With PET-OMat-S (machine-learned potential), we obtain for KAgH₃ in #139 (remark: without LO-TO splitting) a maximum zone-center phonon frequency (no LO-TO splitting) of 1457 cm⁻¹.
With r²SCAN, we obtain for Al3GaO4 in C2 an optical absorption threshold at 10 per micron of 2.961 eV, a reflectance at 589 nm of 13.68 %, a n at 589 nm of 2.174, an optical extinction coefficient at a wavelength of 589 nm of 0.000, a n at 193 nm of 1.933 and an optical extinction coefficient at a wavelength of 193 nm of 0.672.
Calculations on TiNi2Si3 in R3m (at 3 GPa) with HLE17 yield a DOS within ~0.2 eV of EF of 0.356 states/eV per atom.
Calculations on SbGa₃N₄ in #8 with PET-OMat-S (machine-learned potential) yield a V/N of 16.0 Å³ per atom.
Calculations on NiAuIn3 in P2/m with r²SCAN yield an E_form of -0.17 eV/atom.
Calculations on KAlSeS in #1 with HSE06 yield a ρ_calc of 2.508 g/cm^3, a mean nearest-neighbor separation of 2.538 Å, a unit-cell parameter a of 7.632 Å, a cell length b of 7.707 Å and a cell length c of 8.175 Å.
Calculations on BaVF₆ in #166 with SevenNet-l3i5 (machine-learned potential) (remark: without LO-TO splitting) yield a maximum zone-center phonon frequency (no LO-TO splitting) of 550 cm⁻¹.
With GGA-PBEsol, we obtain for La2Mn2CSi2 in C2/m (on the lattice of La2Mn2CGe2) (remark: doubtful: the average over energy may be far from the value at the Fermi level itself, and can even change the other way) a DOS within ~0.2 eV of EF of 0.889 states/eV per atom.